Simulation summary

## Mg₅Sn₂ (Ibam)
r²SCAN results
bulk modulus B0: 47 GPa

## MgV₂Si₄O₁₀(OH)F (P1)
r2SCAN+U results
bulk modulus B0: 57 GPa